DFT results

## BaAgCuSb2 (1 0 0) [P4/nmm, tetragonal], slab thickness = 4.7 Å
PBEsol results
near-Fermi-level density of states (DOS, window half-width ≈ 0.2 eV): 0.445 states/eV per atom